First-principles data

reaction Ni(EtCp)2* → Ni(cyclo[C(CHCH3)CHCHCHCH])(EtCp)* + H* on Al-terminated NiAl(100); RPBE//rev-vdW-DF2 (remark: this method puts whole depositions too far uphill; a bond is so stretched that an adsorbate may be little more than its pieces); reaction energy (each species adsorbed separately) -2.22 eV
CHNH<sub>2</sub>* dissociation into NH<sub>2</sub>* and CH* on the Si/Ti-terminated Ti<sub>5</sub>Si<sub>3</sub>(0001) surface; RPBE//rev-vdW-DF2 (remark: not checked against measurements; the program warned about an electronic state); reaction energy (each species adsorbed separately) -0.95 eV
β-Si<sub>3</sub>N<sub>4</sub>(0001) slab with 6.0 NH<sub>2</sub> and 6.0 NH surface sites per nm², reaction N-H* + N-Ga(NH2)2* → (N)2Ga(NH2)* + NH3 (condensation; following N-H* + GaMe3 → N-GaMe2* + CH4 and then N-GaMe2* + NH3 → N-GaMe(NH2)* + CH4 and then N-GaMe(NH2)* + NH3 → N-Ga(NH2)2* + CH4; the grafted Ga is bonded to one N and one NH2 of the surface), 1.50 nm² supercell; r²SCAN+rVV10 (remark: not checked against measurements); reaction energy (to the separated products) 1.02 eV; reaction energy (to the separated products, at the best site found) 0.49 eV; reaction energy (to the adsorbed products, before desorption) 0.14 eV; desorption energy of the gaseous product 0.88 eV
amorphous Al3O3N, reaction Al-N + HCl → Al-Cl + H-N of one molecule with one Al-N bond, at one 1.89 Å bond picked as typical, with the attacked Al bonded to 2 O and 2 N, and the leaving N to 4 Al at angles of 95°, 105° and 127° to the bond; r²SCAN on r²SCAN+rVV10 geometries (remark: the same calculation in r2SCAN+rVV10 missed its lab check on reaction energies; a learned potential made the glass; other bonds change too; the search is unsure in glasses with a metal; the molecule falls apart with no barrier); reaction energy (from the free gas and the empty glass, negative if favourable) 2.21 eV